DFT results

Formula & Case & Theory & Remark & Calculated mean energy of the Se p level in the gap (above the valence band edge) [eV] & Calculated bottom of the Se p level in the gap (above the valence band edge) [eV] & Calculated top of the Se p level in the gap (above the valence band edge) [eV] & Occupation of the Se p level between the VBM and CBM [%] & Share on Se of the Se p level in the gap [%] \\
\hline
InGaZnO$_{4}$:Se (R3m, 2.78% substitution on the O site, [Se] = 1.4×10²¹ cm⁻³) & crystal with Ga and Zn in separate layers, periodic array of neutral dopants, site beside 1 Ga and 3 Zn, at the undoped r2SCAN lattice, site symmetry m, no spin-orbit coupling & r²SCAN & not checked against measurements; another form is close in energy, and other methods may prefer it; the valence band edge is ill-defined & 0.30 & 0.08 & 0.52 & 100 & 31 \\